Calculated properties

## SrLu2S4 (Fd-3m)
r2SCAN results
energy of formation: -2.34 eV/atom

## Cu2ZnSiS2Se2 (Fmm2)
r2SCAN+D3(BJ)-ATM results
energy of formation: -0.60 eV/atom

## CaC2 (P42/mnm)
rev-vdW-DF2 results
energy of formation: -0.05 eV/atom
experimental value: CaC2 (C11, I4/mmm): formation enthalpy -59.8 kJ/mol (298 K)

## Bi2AsN (P4/mmm)
r2SCAN results
energy of formation: 0.74 eV/atom

## Ga8NP7 (P-4m2)
PET-OMat-S (machine-learned potential) results
energy of formation: -0.37 eV/atom

## Ba2NbS2Se2 (I4/mmm)
PET-OMat-S (machine-learned potential) results
energy of formation: -1.59 eV/atom

## Sr3PbO4 (I4mm)
rVV10 results
energy of formation: -2.34 eV/atom

## KNaAg2Se2 (P-3m1)
HSE06 results
energy of formation: -0.76 eV/atom

## Ti3MnFe2 (P4/mmm)
r2SCAN results
energy of formation: -0.20 eV/atom

## Rb3In2I5 (C2/m)
r2SCAN results
energy of formation: -1.35 eV/atom

## Sr2SeTe (P4/mmm)
PBEsol results
energy of formation: -1.87 eV/atom

## Hf2Sn2O (P4/mmm)
LAK results
energy of formation: -0.65 eV/atom